Simulation summary

TM gives tetragonal ZrMoO4(110) surface in I41/amd (3.5 Å thick) a total magnetic moment per atom of 0.33 μB/atom.
HSE06 predicts that the (100) surface of Mn2Ga5 in P4/mbm (4.3 Å film) has a total magnetic moment per atom of 1.20 μB/atom.
r2SCAN+rVV10 gives rhombohedral Li2MgCoN2 in R3m (remark: not the ground state) a total magnetic moment per atom of 0.50 μB/atom.
LDA gives a (110) film of PtAu3 (about 8 Å thick ({100} on the underlying cubic axes), with Fe for the outermost Au) a total magnetic moment per atom of 1.30 μB/atom.
r2SCAN predicts that cubic Ni3W in Pm-3m has a total magnetic moment per atom of 0.49 μB/atom.
PBEsol gives the (100) surface of HfCo2Ga5 in I4/mmm (7.8 Å film) a total magnetic moment per atom of 0.00 μB/atom.
r2SCAN predicts that the (110) surface of TiVC in I-42d (7.3 Å film) has a total magnetic moment per atom of 0.25 μB/atom.
r2SCAN gives monoclinic Cr2Hf2C3(001) surface in C2/m (14.5 Å thick) (remark: doubtful) a total magnetic moment per atom of 0.21 μB/atom.
LDA+U+SOC predicts that tetragonal Pb2FeTaO6 in I4/m (remark: not the ground state) has a total magnetic moment per atom of 0.50 μB/atom.
r2SCAN predicts that monoclinic V5Se2S2(001) surface in C2/m (6.4 Å thick) (remark: doubtful) has a total magnetic moment per atom of 0.47 μB/atom.
r2SCAN gives tetragonal Fe4Co3Pd(100) surface in I4/mmm (7.7 Å thick) a total magnetic moment per atom of 2.28 μB/atom.
r2SCAN+rVV10 gives elpasolite K2NaCrF6(110) surface (5.8 Å thick) a total magnetic moment per atom of 0.30 μB/atom.
HSE06 gives rhombohedral TiIr2RhAl4(11-20) surface in R-3m (10.7 Å thick) (remark: not the ground state) a total magnetic moment per atom of 0.13 μB/atom.
r2SCAN predicts that tetragonal Co2Ni3(110) surface in I4/mmm (3.4 Å thick) has a total magnetic moment per atom of 1.24 μB/atom.
LDA predicts that rhombohedral InCrO2(11-20) surface in R-3m (4.5 Å thick) has a total magnetic moment per atom of 0.72 μB/atom.
r2SCAN predicts that tetragonal Sc5MnCu4(101) surface in P4/mmm (12.5 Å thick) has a total magnetic moment per atom of 0.28 μB/atom.